Compound  Space group  Functional  Shear modulus (Hill average) [GPa]  Young's modulus (Hill average) [GPa]  Elastic constant C11 [GPa]  Elastic constant C12 [GPa]  Elastic constant C13 [GPa]  Elastic constant C33 [GPa]
Ba2TaOsO6  P4/mmm  MACE-MPA-0 (machine-learned potential)  67.06  177.5  248.6  131.2  123.3  256.3